Calculated properties

compound; space group; case; method; remark; result
InK₂Pt₂ (100); Immm, orthorhombic; -; RPBE; on (100), C next to Pt, O to In and K; "RPBE activation energy for CO₂* dissociation 1.38 eV; RPBE activation energy for CO₂ dissociation from the gas phase 0.70 eV; RPBE energy of CO₂ fragments coadsorbed on neighboring sites 0.54 eV; transition-state energy E_TS for dissociative adsorption of CO₂ with the RPBE functional 0.70 eV"
Cu₅LiO₁₂Pt₆; P2/m, monoclinic; -; DFT (r2SCAN); -; ΔH_f -0.75 eV/atom
Au₅Co₁₅N₄; P3̄m1, trigonal; -; DFT (r2SCAN); -; "D_calc 11.63 g/cc; decomposition energy (negative if stable) 73 meV/atom; cohesive energy (E_coh) 4.40 eV/atom; DOS(E_F) 0.50 per eV per atom"
Ru8Al3Ge4Si3; R-3m; (0001) surface; DFT (r2SCAN); -; *CO adsorption energy ΔE from r2SCAN -1.75 eV
W7TcSi2; Pmma; -; DFT (r2SCAN); -; cell volume per atom 15.0 Å^3/atom
Al₁₉Cu₆Se₃₂ (101); P4̄2m, tetragonal; -; DFT (r2SCAN); -; specific surface energy 0.51 J/m^2
Cu₂Ir₉Pt₁₂Zn₄; P3̄1m, trigonal; -; DFT (LDA); -; "D_calc 19.73 g/cc; decomposition energy (negative if stable) 53 meV/atom; DOS(E_F) 0.82 per eV per atom"
O₁₂ScY₇; R3̄, rhombohedral; -; hybrid DFT (HSE06); -; ΔH_f -3.72 eV/atom